Calculated properties

| formula | space group | system | theory | result | experimental value |
|---|---|---|---|---|---|
| Mg4Se3S | R3m | Si on S's site | the study of a defect (r2SCAN+rVV10, along one configuration coordinate) | full width at half-maximum (FWHM) of the defect-related PL band at 300 K 0.70 eV; Huang-Rhys factor of the defect 87.2 | - |
| orthorhombic LaP3O9 | No. 20 | - | HSE06 with spin-orbit coupling where it matters, over all directions | electron effective mass m* 0.58 m_e | - |
| CaPd5Ge2 | Immm | - | r2SCAN | mean atomic volume 17.3 Å³ per atom | - |
| 8H-SiC | - | (11-20) surface plane | HSE06, as a correction to r2SCAN+rVV10 | IP_HSE06 6.51 eV; HSE06 electron affinity of the most stable surface 3.86 eV | SiC (4H, P63mc): electron affinity 3.2 eV; SiC (cubic, F-43m): ionisation energy 7 eV (photoemission threshold) |